Calculated properties

r²SCAN+SOC predicts that LaFe2Al2B (P4/mmm) has a mL(Fe) with spins along the c direction of 0.041 Bohr magnetons. r²SCAN+SOC gives CrPt6Sn (P4/mmm, #123) a mL(Cr) with spins along the c direction of 0.136 Bohr magnetons and a Cr orbital moment for magnetization along the a axis of 0.128 Bohr magnetons. r²SCAN+SOC gives Fe2Ni2Pd3 (C2/m) an orbital magnetic moment of iron with spins along the b axis of 0.061 Bohr magnetons, a local orbital moment on Fe with [−0.93 0 1] as the spin quantisation axis of 0.061 Bohr magnetons and a local orbital moment on Ni with [−0.93 0 1] as the spin quantisation axis of 0.061 Bohr magnetons. r²SCAN+SOC gives SrSnIrO6 (P-31c) an orbital moment μL of Ir with magnetisation parallel to [104] of -0.030 Bohr magnetons, an orbital moment μL of O with magnetisation parallel to [104] of 0.013 Bohr magnetons, a local orbital moment on Ir with [1 0 −0.07] as the spin quantisation axis of -0.008 Bohr magnetons and a local orbital moment on O with [1 0 −0.07] as the spin quantisation axis of 0.011 Bohr magnetons. r²SCAN+SOC predicts that MnS6Ti2 (C2/m, #12) has an orbital magnetic moment of manganese with spins along the b axis of 0.004 Bohr magnetons and a local orbital moment on Mn with [0.48 0 1] as the spin quantisation axis of 0.003 Bohr magnetons. r²SCAN+SOC gives ordered Zr0.75Ti0.25Co2 (R3m, #160) a mL(Ti) with spins along the c direction of -0.036 Bohr magnetons and a Ti orbital moment for magnetization along the a axis of -0.034 Bohr magnetons. r²SCAN+SOC gives MnV2W (P4/mmm, #123) a mL(Mn) with spins along the c direction of 0.017 Bohr magnetons and a Mn orbital moment for magnetization along the a axis of 0.019 Bohr magnetons. r²SCAN+SOC gives B6CrZr2 (P6/mmm, #191) a mL(Cr) with spins along the c direction of 0.000 Bohr magnetons, a Zr orbital moment for magnetization along the a axis of -0.004 Bohr magnetons and a Cr orbital moment for magnetization along the a axis of -0.018 Bohr magnetons. r²SCAN+SOC predicts that NiTeV (P-3m1, #164) has a mL(Te) with spins along the c direction of 0.001 Bohr magnetons, a V orbital moment for magnetization along the a axis of 0.011 Bohr magnetons and a Te orbital moment for magnetization along the a axis of 0.002 Bohr magnetons. r²SCAN+SOC gives FeMg2Rh5Si2 (P4/mbm, #127) a mL(Fe) with spins along the c direction of 0.058 Bohr magnetons and a Fe orbital moment for magnetization along the a axis of 0.053 Bohr magnetons. r²SCAN+SOC gives Co2GaRhSc4 (R-3m, #166) a mL(Rh) with spins along the c direction of 0.020 Bohr magnetons and a Rh orbital moment for magnetization along the a axis of 0.022 Bohr magnetons. r²SCAN+SOC predicts that Ag2NiCr3Se8 (R-3m) has a mL(Ni) with spins along the c direction of 0.025 Bohr magnetons, a mL(Cr) with spins along the c direction of -0.007 Bohr magnetons, a Ni orbital moment for magnetization along the a axis of 0.026 Bohr magnetons and a Cr orbital moment for magnetization along the a axis of -0.008 Bohr magnetons. r²SCAN+SOC gives Ga3MnRh2 (P4/mmm, #123) a mL(Mn) with spins along the c direction of 0.026 Bohr magnetons, a mL(Rh) with spins along the c direction of 0.005 Bohr magnetons and a Mn orbital moment for magnetization along the a axis of 0.006 Bohr magnetons. r²SCAN+SOC predicts that Hf2MnSi2 (P4/mbm, #127) has a mL(Hf) with spins along the c direction of -0.055 Bohr magnetons, a mL(Mn) with spins along the c direction of 0.026 Bohr magnetons, a mL(Si) with spins along the c direction of -0.003 Bohr magnetons, a Hf orbital moment for magnetization along the a axis of -0.022 Bohr magnetons, a Mn orbital moment for magnetization along the a axis of 0.033 Bohr magnetons and a Si orbital moment for magnetization along the a axis of -0.001 Bohr magnetons. r²SCAN+SOC gives CoIr5 (Cmmm, #65) a Co orbital moment for magnetization along the a axis of 0.063 Bohr magnetons and an orbital magnetic moment of cobalt with spins along the b axis of 0.053 Bohr magnetons. r²SCAN+SOC predicts that Ca3MnO4 (Pmmm, #47) has a mL(Mn) with spins along the c direction of 0.003 Bohr magnetons and an orbital magnetic moment of manganese with spins along the b axis of 0.002 Bohr magnetons. r²SCAN+SOC gives AlFeTi (Cmcm, #63) an orbital magnetic moment of titanium with spins along the b axis of -0.021 Bohr magnetons, an orbital magnetic moment of iron with spins along the b axis of 0.047 Bohr magnetons, a mL(Ti) with spins along the c direction of -0.016 Bohr magnetons and a mL(Fe) with spins along the c direction of 0.046 Bohr magnetons. r²SCAN+SOC predicts that AlNi14Pt (Amm2, #38) has a mL(Al) with spins along the c direction of -0.003 Bohr magnetons and an Al orbital moment for magnetization along the a axis of 0.000 Bohr magnetons. r²SCAN+SOC gives MnNi9Zn2 (P4/mmm, #123) a mL(Mn) with spins along the c direction of 0.014 Bohr magnetons and a Mn orbital moment for magnetization along the a axis of 0.014 Bohr magnetons. r²SCAN+SOC predicts that Co4InTi3 (R-3m, #166) has a mL(In) with spins along the c direction of 0.003 Bohr magnetons and an In orbital moment for magnetization along the a axis of 0.002 Bohr magnetons. r²SCAN+SOC predicts that Cs2CrH5 (P4/mmm) has a mL(Cr) with spins along the c direction of -0.018 Bohr magnetons. r²SCAN+SOC gives FeLaP (P4/nmm, #129) a mL(Fe) with spins along the c direction of 0.027 Bohr magnetons and a Fe orbital moment for magnetization along the a axis of 0.024 Bohr magnetons. r²SCAN+SOC predicts that CrSe6Ti2 (C2/m, #12) has an orbital magnetic moment of chromium with spins along the b axis of 0.005 Bohr magnetons and a local orbital moment on Cr with [0.20 0 1] as the spin quantisation axis of 0.007 Bohr magnetons. r²SCAN+SOC predicts that Al5MnRh6 (Cmmm, #65) has an orbital magnetic moment of manganese with spins along the b axis of 0.016 Bohr magnetons and a mL(Mn) with spins along the c direction of 0.018 Bohr magnetons.